A surface Pt atom (bonded to 9 Pt, and to C of the adsorbate; 0.1 Å above the adsorbate-free surface's top heavy atom; one of 2 alike) beside the adsorbed product of the step CoCp(CO)2 → Co(C5H5)(CO)* + CO* on Pt(111) (clean surface) (coverage 0.94 per nm²) was studied in PBEsol ΔSCF on r2SCAN+rVV10 geometries (remark: its lab check passed, but had no case like this; not fully relaxed in its magnetic state; the product may have lower forms), where its Pt 4f7/2 BE (vs. EF, one-point calibration to experiment) equals 71.46 eV and its Pt 4f7/2 BE shift from the substrate signal equals 0.40 eV.